compound & space group & method & mean Bader effective charge QB of Y [e] & mean Bader effective charge QB of Fe [e] & mean Bader effective charge QB of In [e] \\
\hline
Y4Fe4In & C2/m & DFT-r2SCAN & 1.42 & -1.17 & -1.00 \\